ThNiAsN (P4/nmm): theory against experiment

Band gap: calculated: r2SCAN+rVV10 0.00 eV; r2SCAN meta-GGA 0.00 eV | measured: 0 eV (a metal, no gap)